First-principles data

HISS run on interstitial H near the interface of SiO2 on the polar faces of 4H-SiC, 4.7 Å into the 4H-SiC from interface 2, the C face, (000-1), of 4H-SiC against SiO2, bonded to 1 C + 1 Si at charge +1, bonded to 3 Si at charge -1 (remark: one site in one model; the same calculation in HSE06 missed its lab check) finished: effective correlation energy U (charge 0) = -1.23 eV